DFT results

At the PBEsol level, baddeleyite (O₂Zr) (threefold-coordinated O site) shows a shortest O–Zr interatomic distance of 2.05 angstrom, a radial force constant of the shortest O–Zr pair of 6.1 eV/Å², a separation of oxygen from its 2nd nearest neighbouring zirconium atom of 2.06 angstrom, a k_stretch(O–Zr) for the 2nd closest Zr atom to O of 5.7 eV/Å², a d(O–Zr) for the 3rd nearest Zr atom of 2.15 angstrom and a spring constant for stretching between oxygen and the 3rd closest zirconium atom of 3.3 eV/Å².